First-principles data

formula  case  theory  remark  result
amorphous SiO2 with 4.1 OH/nm²  reaction [C2H3O2]* + MoO2Br2 → Br* + [C2H3O2]MoO2Br at a full inhibitor layer of acetic acid (bound by AcOH + OH* → C2H3O2* + H2O; 3.4 per nm²), 1.45 nm² cell  ωB97M-V//r2SCAN+rVV10  not checked against measurements; a higher saddle may lie on the way; an unconfirmed saddle; one patch of a glass that a learned potential made; the slab has a lower form  ΔE‡ relative to the separated reactants 0.84 eV; activation energy from the adsorbed state 1.80 eV
clean (0001) facet of Ru  reaction [CH3S]* + Ru(tmm)(CO)3 → [CH3S]Ru(tmm)(CO)2* + CO (Ru(tmm)(CO)3 = tricarbonyl(trimethylenemethane)ruthenium) at a full inhibitor layer of methanethiol (bound by MeSH → CH3S* + ½ H2; 6.3 per nm²), less one molecule per cell,, 1.57 nm² cell  optB88-vdW//r2SCAN+rVV10  not checked against measurements; a spectator ligand has slipped on or left its metal; from a constrained structure, not a true saddle  ΔE‡ relative to the separated reactants -0.02 eV; activation energy from the adsorbed state 0.67 eV
clean TiN (100) facet  reaction MoF6 → MoF5* + F* at a full inhibitor layer of 3-hexyne (bound by hexyne → C6H9* + ½ H2; 2.8 per nm²), less one molecule per cell,, 1.78 nm² cell  rev-vdW-DF2//r2SCAN+rVV10  not checked against measurements; an unconfirmed saddle; its electronic state is in doubt  ΔE‡ relative to the separated reactants -3.54 eV; activation energy from the adsorbed state 0.46 eV; transition-state energy difference between the inhibited and uninhibited surfaces (inhibited − uninhibited, each at its best site) 0.08 eV
Si3N4 (amorphous)  reaction Si-N + HF → Si-F + H-N of one molecule with one Si-N bond, lowest found in a search over such bonds  PBE0-D3(BJ) on r2SCAN+rVV10 geometries  barely checked against measurements; a learned potential made the glass; probably about 0.2 eV too low, to judge by coupled cluster on molecules; the molecule may have easier ways to react; the attacked bond doesn't fully break  energy of the activated complex relative to the free gas and the bare glass -0.21 eV